Formula & Space group & Case & Functional & ħω of Ar (softer of two modes perpendicular to the path, fixed host) [meV] & Higher vibrational energy ħω of Ar perpendicular to the migration path (host atoms fixed) [meV] \\
\hline
RhSi & Pnma & Ar diffusing interstitially, Ar substitutional on a Si site by kick-out in the ground state, highest saddle of [010] migration, Ar coordinated by 2 Rh + 3 Si, host Si atoms off their lattice sites & r2SCAN & 27 & 51 \\